[DFT-LDA] BrCsI₃PbRb (space group Imm2) (remark: doubtful: it includes the strain energy of another functional's geometry): Cs₂PbBrI₃–Rb₂PbBrI₃ mixing energy (Immm endmembers as reference) = 0.209 meV atom⁻¹